Computed values

PBE0 gives titanite (CaO5SiTi) (space group C2/c) a total magnetic moment per atom of 0.00 μ_B/atom.

r2SCAN predicts that InGa3O6 (space group Cm) has a total magnetic moment per atom of 0.00 μ_B/atom.

r2SCAN gives AlMoTi4 (space group Cmmm) a total magnetic moment per atom of 0.00 μ_B/atom.

r2SCAN predicts that CaMg5N6O2Ta2 (space group P4bm) has a total magnetic moment per atom of 0.00 μ_B/atom.

r2SCAN predicts that AsGe (space group Cmcm) has a total magnetic moment per atom of 0.00 μ_B/atom.

r2SCAN+rVV10 predicts that NaLaAuBi (space group F-43m) has a total magnetic moment per atom of 0.00 μ_B/atom.

r2SCAN predicts that O4TaTl3 (space group I-43m) has a total magnetic moment per atom of 0.00 μ_B/atom.

r2SCAN predicts that CdSnO3 (space group Pnma) has a total magnetic moment per atom of 0.00 μ_B/atom.

HSE06 predicts that MnAl3Si2As3Se (space group R3m) has a total magnetic moment per atom of 0.00 μ_B/atom.

r2SCAN predicts that NO5Ta2Y (space group P2_1) has a total magnetic moment per atom of 0.00 μ_B/atom.

HSE06 predicts that NaS7SiSm3 (space group P6_3) (remark: 4f moments left out) has a total magnetic moment per atom of 0.00 μ_B/atom.

PBEsol gives GeOSc (space group P4/nmm) a total magnetic moment per atom of 0.00 μ_B/atom.

r2SCAN predicts that NpCoC2 (space group P4/nmm) has a total magnetic moment per atom of 0.00 μ_B/atom.

r2SCAN gives V2Mn3Ge3 (space group P63/mcm) a total magnetic moment per atom of 1.24 μ_B/atom.

r2SCAN gives N3NbTa2 (space group P-62m) a total magnetic moment per atom of 0.00 μ_B/atom.

r2SCAN+U gives CuO6Ta2 (space group Pbcn) a total magnetic moment per atom of 0.00 μ_B/atom.

r2SCAN gives O12Tb4Ti3 (space group R-3) (remark: 4f moments left out) a total magnetic moment per atom of 0.00 μ_B/atom.

HSE06 predicts that RaNbO3 (space group P63/mmc) has a total magnetic moment per atom of 0.00 μ_B/atom.

r2SCAN+U gives FeKMn2O6 (space group C2/m) (remark: the magnetic order is undecided) a total magnetic moment per atom of 0.10 μ_B/atom.

r2SCAN gives BC5Li2 (space group Cmcm) a total magnetic moment per atom of 0.00 μ_B/atom.

vdW-DF-cx predicts that GeO5Sb2 (space group Cmc2_1) has a total magnetic moment per atom of 0.00 μ_B/atom.

r2SCAN gives AsMnPt (space group F-43m) a total magnetic moment per atom of 1.37 μ_B/atom.

r2SCAN gives marcasite-type RuSb2 a total magnetic moment per atom of 0.00 μ_B/atom.

r2SCAN gives BeO (space group P4_2/mnm) a total magnetic moment per atom of 0.00 μ_B/atom.

r2SCAN gives Ir5Li3NiZn (space group Cm) (remark: the magnetic order is undecided) a total magnetic moment per atom of 0.01 μ_B/atom.

r2SCAN+rVV10 predicts that Rb2MgHgCdTe4 (space group I222) has a total magnetic moment per atom of 0.00 μ_B/atom.

r2SCAN+rVV10 predicts that MgMoO6Se (space group P2_12_12) has a total magnetic moment per atom of 0.00 μ_B/atom.

r2SCAN+D4 predicts that BC2ClF12OS (space group P1) has a total magnetic moment per atom of 0.00 μ_B/atom.

r2SCAN+U predicts that monoclinic FeO4P has a total magnetic moment per atom of 0.00 μ_B/atom.

HSE06+D3 predicts that ordered GaSe0.5S0.5 (space group P6_3mc) has a total magnetic moment per atom of 0.00 μ_B/atom.

r2SCAN gives Sb4Ta5 (space group I4/m) a total magnetic moment per atom of 0.00 μ_B/atom.

HSE06+D3 predicts that zinc blende PTl has a total magnetic moment per atom of 0.00 μ_B/atom.